Simulation summary

| Compound | Space group | Functional | Density of states within about 0.2 eV of the Fermi level [states/eV per atom] | Mean Fermi velocity [10⁵ m/s] |
|---|---|---|---|---|
| CuInSn | Cm | WC | 0.342 | 10.98 |